crystal; space group; case; functional; remark; excess potential energy ΔE_pot over the pristine lattice at the trajectory's highest-energy snapshot [eV]
MgO; Fm-3m; recoiling O atom, bonded to 6 Mg, 184-atom cell at 0 K, kicked about 3° off [211], 33° from pointing at a bonded neighbour, on a line that passes 1.1 Å from the Mg atom 1.8 Å ahead, one trajectory after a recoil of 42.8 eV; RPBE on r2SCAN geometries; not checked against measurements; 33.50